{"formula": "a-InGaZnO4 at a low density of 4.75 g/cm³", "case": "In atom (bonded to 4 O; to 5 O without the defect; 2.49 Å from the defect) at an O vacancy (charge +2; the missing O was bonded to 2 In and 1 Ga; nearest metals In at 1.9 Å, In at 2.5 Å, Ga at 2.7 Å, Ga at 3.4 Å and In at 3.8 Å)", "xc": "HSE06 on r2SCAN geometries", "remark": "such values missed their lab check, which had only other elements; a learned potential made the glass", "¹¹⁵In C_Q [MHz]": -218}